Task: estimate the MS-PBEl result for an Au3Ag3Al2(10-10) slab (P-62m) (18.8 Å thick film).
Answer: electron work function 4.55 eV

Q: What does optB88-vdW give for a WCo(11-20) slab (R-3m) (4.0 Å thick film)?
A: The electron work function is 3.73 eV.

Task: estimate the MS0 result for a lanthanum cobalt oxyphosphide(100) slab (P4/nmm) (9.7 Å thick film).
Answer: electron work function 3.55 eV

Task: estimate the r2SCAN result for the (001) surface of Ti2NbGe6 (C222) (13.5 Å film).
Answer: electron work function 4.16 eV

Q: What does AM05 give for an AuAg4Zn4(110) slab (I4/mmm) (12.4 Å thick film)?
A: The electron work function is 4.14 eV.

Q: What does r2SCAN give for a Co4Ni3(100) slab (Immm) (4.9 Å thick film)?
A: The electron work function is 4.52 eV.

Q: What does r2SCAN give for the (001) surface of Au2Al (Pnma) (17.7 Å film)?
A: The electron work function is 4.91 eV.

Q: What does HSE06+D3(BJ) give for a free-standing 2D crystal of TiNbSe (P4/nmm) (layer count 2) (remark: doubtful)?
A: The electron work function is 4.38 eV.

Q: What does PBEsol give for an In4AlP2Sb3(010) slab (Imm2) (6.6 Å thick film) (remark: doubtful)?
A: The electron work function is 4.57 eV.

Q: What does GAM give for a CeTiGe(001) slab (I4/mmm) (7.9 Å thick film) (remark: doubtful)?
A: The electron work function is 2.58 eV.

Q: What does r2SCAN+D3(BJ) give for the (100) surface of Mg2Ga2Al3 (C2/m) (4.7 Å film)?
A: The electron work function is 4.10 eV.

Task: estimate the LDA result for the (101) surface of ScZr4Cu (P4/mmm) (12.3 Å film).
Answer: electron work function 3.62 eV

Q: What does PBEsol give for an Y4BiTe3(100) slab (I4/mmm) (15.3 Å thick film)?
A: The electron work function is 3.23 eV.

Task: estimate the vdW-DF-C09 result for the (001) surface of Ti2Rh (I4/mmm) (14.5 Å film).
Answer: electron work function 3.37 eV

Q: What does PBEsol give for a Fe3RhPd2(100) slab (Cmmm) (3.8 Å thick film)?
A: The electron work function is 4.83 eV.

Task: estimate the HISS result for a Ni3GeSe4(100) slab (I-42m) (13.4 Å thick film).
Answer: electron work function 5.22 eV

Q: What does PBEsol+SOC give for a (010)-oriented film of PtNi2 (thickness ≈ 11 Å, Fe substituted for the outermost Ni)?
A: The electron work function is 5.19 eV.

Q: What does HSEsol give for a (11-20)-oriented film of MoRuGe (approximately 8 Å thick, indexed in the ordered unit cell, with Co on the outermost Ru sites)?
A: The electron work function is 4.64 eV.

Q: What does r2SCAN give for the (110) surface of CoCu2Al4 (C2/m) (7.9 Å film)?
A: The electron work function is 4.32 eV.

Task: estimate the r2SCAN result for a Ta3Ni4(100) slab (I4/mmm) (6.3 Å thick film).
Answer: electron work function 4.14 eV

Q: What does HISS give for a Sc2CuSe(110) slab (Cmcm) (10.8 Å thick film)?
A: The electron work function is 3.01 eV.

Q: What does WC give for P substituting for S (site 2 of 4) in a sheet of Hf4ZrS8Te2 (1 in 24)?
A: The electron work function is 5.57 eV.

Task: estimate the PBEsol result for the (100) surface of Ti3GaAl2 (C2/m) (4.2 Å film).
Answer: electron work function 4.14 eV

Task: estimate the vdW-DF3-opt2 result for a sheet of TaMo2S6 (Cm) (2 layers).
Answer: electron work function 6.08 eV

Task: estimate the vdW-DF-cx result for the (001) surface of TaIr2 (I41/amd) (12.0 Å film).
Answer: electron work function 4.80 eV

Q: What does HSE06 give for an YFe4Ge2(100) slab (P4_2/mnm) (10.7 Å thick film) (remark: doubtful)?
A: The electron work function is 4.50 eV.

Q: What does r2SCAN give for a (100)-oriented film of Ru3CoAl4 (slab thickness ca. 8 Å, Miller indices {110} referred to the underlying cubic lattice)?
A: The electron work function is 4.77 eV.

Q: What does N12 give for a Fe4Zn3(101) slab (I4/mmm) (8.6 Å thick film)?
A: The electron work function is 3.69 eV.

Q: What does r2SCAN give for a (10-11)-oriented film of Ti3In2 (roughly 8 Å in thickness, a {411} face of the cubic parent, outermost indium substituted with aluminum) (remark: doubtful)?
A: The electron work function is 4.16 eV.

Q: What does BLYP give for a Mg3Rh2Zn4(100) slab (C2/m) (12.5 Å thick film)?
A: The electron work function is 3.01 eV.

Q: What does EV93 give for a SrCo2N2(100) slab (I4/mcm) (12.0 Å thick film)?
A: The electron work function is 2.88 eV.

Q: What does HSE06 give for a SrTl(110) slab (Pm-3m) (8.5 Å thick film)?
A: The electron work function is 3.23 eV.